crystal  space group  theory  mean Bader charge (Rb) [e]  mean Bader charge (Zr) [e]  mean Bader charge (Bi) [e]
Rb$_{2}$ZrBi$_{2}$  Ibam  r2SCAN+rVV10  0.75  1.43  -1.47